{"compound": "cubic LuO6PaRa2", "space_group": "Fm-3m, cubic", "method": "PBE0", "E_form [eV atom⁻¹]": -3.44}